Calculated properties

ordered MnS0.5Se0.5 [P4mm] | rev-vdW-DF2 | ΔHf: -0.47 eV atom⁻¹
Ni2NCl [P-4m2] | PET-OMat-S (machine-learned potential) | ΔHf: 0.04 eV atom⁻¹
zinc-blende MgSe [F-43m] | PBEsol | ΔHf: -1.21 eV atom⁻¹; vs lab value: MgSe (phase not stated): formation enthalpy = -272.9 kJ/mol
Ni3Pd3InSn intermetallic [Pmm2] | AM05 (remark: doubtful: it includes the strain energy of another functional's geometry) | ΔHf: 0.18 eV atom⁻¹
TaSi7C8 [R3m] | SevenNet-0 (machine-learned potential) | ΔHf: -0.24 eV atom⁻¹
Ge5C3 [P-43m] | PET-OMat-S (machine-learned potential) | ΔHf: 0.57 eV atom⁻¹
ordered Ge0.5Si2.5N4 [I-4] | RPBE (remark: doubtful: it includes the strain energy of another functional's geometry) | ΔHf: -0.70 eV atom⁻¹
PbBPF10 [P-62m] | PW91 (remark: doubtful: it includes the strain energy of another functional's geometry) | ΔHf: -2.66 eV atom⁻¹